Simulation summary

HSE06-D3(BJ)//r2SCAN+rVV10 with a ωB97M-V cluster correction predicts that the etch step (*Ge)2(*GeCl)GeCl + HF(g) → (*Ge)2GeClF + *GeHCl (HF breaking the Ge-Ge dimer bond) on Ge(100)-2×1 with the dangling bond of every dimer atom saturated by one Cl (1.28 nm² cell) (remark: not checked against measurements) has a ΔE$_{ads}$ prior to reaction (< 0 when bound) of -0.19 eV and an E$_{rxn}$ (product minus isolated reactants) of 0.31 eV.
RPBE//r2SCAN+rVV10 gives the removal of one surface atom as InF3(g) on initially clean bixbyite In$_2$O$_3$(111) after adsorption of 3.4 HF/nm² (1.78 nm² cell) (remark: not checked against measurements; a rebuilt layer, which a real surface needn't reach; an upper bound) a ΔE$_{rem}$ (minimum over sites found, any ligands supplied by the surface) of 2.94 eV.